silver hexafluoroantimonate (110) [Ia-3] covered by FeCo(110) [Pm-3m] / r2SCAN+rVV10 (remark: this method failed a lab check: work of separation) / work of separation (WoS): 1.31 J m⁻²
niobium diarsenide (001) [C2/m] covered by LaCd(110) [Pm-3m] / r2SCAN+rVV10 / work of separation (WoS): 2.91 J m⁻² / minimum distance across the interface d_min: 2.79 angstrom / contact potential difference Φ(LaCd) − Φ(NbAs2): -1.81 eV
tungsten diselenide (0001) [P63/mmc] covered by Ag2BaS2(0001) [P-3m1] / r2SCAN+rVV10 / work of separation (WoS): 0.488 J m⁻² / minimum distance across the interface d_min: 2.90 angstrom / interface dipole barrier: 0.401 eV
cobalt(111) [Fm-3m] covered by AuSn4(001) [Ccce] / r2SCAN+rVV10 / work of separation (WoS): 2.43 J m⁻² / minimum distance across the interface d_min: 2.51 angstrom / contact potential difference Φ(AuSn4) − Φ(Co): -0.788 eV
F-43m AlP(110) on Fd-3m La2Hf2O7(110) / r2SCAN+rVV10 / work of separation (WoS): 1.18 J m⁻² / minimum distance across the interface d_min: 1.78 angstrom / interface dipole barrier: 1.69 eV
I4/mmm SrO2(001) on Pmc21 ScAlN2(100) [wurtzite (11-20)], fit 2 / r2SCAN+rVV10 / work of separation (WoS): 0.981 J m⁻² / minimum distance across the interface d_min: 1.55 angstrom / interface dipole barrier: 0.143 eV
Mg4Nb2O9(0001) [P-3c1] covered by SrCuAs(0001) [P63/mmc] / r2SCAN+rVV10 / work of separation (WoS): 1.47 J m⁻² / minimum distance across the interface d_min: 2.44 angstrom / interface dipole barrier: -0.739 eV
zinc selenide (110) [F-43m] covered by hexaindium heptasulfide (100) [P21/m] / r2SCAN+rVV10 / work of separation (WoS): 0.580 J m⁻² / minimum distance across the interface d_min: 2.28 angstrom / interface dipole barrier: -0.0853 eV
Cmcm ScSi(001) on Pm-3m Cu3Au(110), fit 2 / r2SCAN+rVV10 / work of separation (WoS): 2.95 J m⁻² / minimum distance across the interface d_min: 2.29 angstrom / contact potential difference Φ(ScSi) − Φ(Cu3Au): -1.11 eV
hafnium oxide (010) [Pbca] covered by zirconia(100) [Pca21], lattice match 2 / r2SCAN+rVV10 / work of separation (WoS): 3.72 J m⁻² / minimum distance across the interface d_min: 2.01 angstrom / interface dipole barrier: -0.0165 eV
Ca3AsN(110) [Pnma] covered by hafnium silicate (100) [I41/amd] / r2SCAN+rVV10 / work of separation (WoS): 0.946 J m⁻² / minimum distance across the interface d_min: 2.37 angstrom / interface dipole barrier: 0.931 eV
thorium oxysulfide (001) [P4/nmm] covered by gold(100) [Fm-3m] / r2SCAN+rVV10 (remark: this method failed a lab check: work of separation) / work of separation (WoS): 0.986 J m⁻²
titanium ditelluride (0001) [P-3m1] covered by niobium(110) [Im-3m] / r2SCAN+rVV10 / work of separation (WoS): 1.87 J m⁻² / minimum distance across the interface d_min: 2.77 angstrom / contact potential difference Φ(Nb) − Φ(TiTe2): -0.355 eV
titanium monosilicide (210) [Pnma] covered by yttrium diboride (10-11) [P6/mmm] / r2SCAN+rVV10 / work of separation (WoS): 2.30 J m⁻² / minimum distance across the interface d_min: 2.06 angstrom / contact potential difference Φ(YB2) − Φ(TiSi): -1.16 eV
Fm-3m Pt(110) on P21/c Ca3WO6(010) / r2SCAN+rVV10 (remark: this method failed a lab check: work of separation) / work of separation (WoS): 1.73 J m⁻²
barium bromide (001) [Pnma] covered by RuGa2(010) [Fddd] / r2SCAN+rVV10 / work of separation (WoS): 0.685 J m⁻² / minimum distance across the interface d_min: 2.63 angstrom / interface dipole barrier: 1.19 eV
lanthanum oxyselenide (0001) [P-3m1] covered by SrGa2Te4(010) [Cccm] / r2SCAN+rVV10 / work of separation (WoS): 0.470 J m⁻² / minimum distance across the interface d_min: 2.32 angstrom / interface dipole barrier: 0.0608 eV
LaCuO3(11-20) [R-3c] covered by hafnium dodecaboride (100) [Fm-3m] / r2SCAN+rVV10 / work of separation (WoS): 3.89 J m⁻² / minimum distance across the interface d_min: 1.40 angstrom / contact potential difference Φ(HfB12) − Φ(LaCuO3): -1.82 eV
P63/mmc Cd(0001) on P63/mmc Pr(0001) / r2SCAN+rVV10 / work of separation (WoS): 1.66 J m⁻² / minimum distance across the interface d_min: 3.08 angstrom / contact potential difference Φ(Cd) − Φ(Pr): 0.471 eV
F-43m ZnS(110) on Pnma Bi2S3(100) / r2SCAN+rVV10 / work of separation (WoS): 0.404 J m⁻² / minimum distance across the interface d_min: 2.48 angstrom / interface dipole barrier: 0.698 eV
Pd5B2(201) [C2/c] covered by gold(111) [Fm-3m] / r2SCAN+rVV10 / work of separation (WoS): 2.71 J m⁻² / minimum distance across the interface d_min: 2.20 angstrom / contact potential difference Φ(Au) − Φ(Pd5B2): 0.316 eV
P63/mmc Hf3Al3C5(0001) on Cmcm HfGe2(010) / r2SCAN+rVV10 / work of separation (WoS): 2.80 J m⁻² / minimum distance across the interface d_min: 2.50 angstrom / contact potential difference Φ(Hf3Al3C5) − Φ(HfGe2): -1.85 eV
silica(01-11) [P3221] covered by palladium(111) [Fm-3m] / r2SCAN+rVV10 (remark: this method failed a lab check: work of separation) / work of separation (WoS): 1.11 J m⁻²
RbSmO2(10-14) [R-3m] covered by cuprous oxide (110) [Pn-3m], lattice match 2 / r2SCAN+rVV10 / work of separation (WoS): 1.51 J m⁻² / minimum distance across the interface d_min: 1.84 angstrom / interface dipole barrier: 2.13 eV